With r²SCAN, we obtain for a Pd2Ge3(001) slab (Pnma, #62) (12.6 Å slab) a mean distance to the nearest neighbour of 2.474 Å, a distance between the film's outermost nuclei of 11.85 Å and a shortest distance between two atoms of 2.414 Å.

With r²SCAN+SOC, we obtain for Ir5RhPt2Al8 (Fmmm, #69) a density of states within about 0.4 eV of the Fermi level of 0.246 states/eV per atom.

With r²SCAN, we obtain for FePd3Ni4 (I4/mmm, #139) a lattice constant a of 3.728 Å, a lattice constant c of 14.38 Å, a density of 10.13 g/cm³, a mean distance to the nearest neighbour of 2.565 Å and a mean distance from Fe to its 12 nearest neighbours of 2.580 Å.

Calculations on a Fe-on-Mn substitution in Na2MnGeO4 (Pc, #7) (site fraction 1/4) with HSE06 (remark: doubtful) yield a computed widest gap near the Fermi level of 1.814 eV.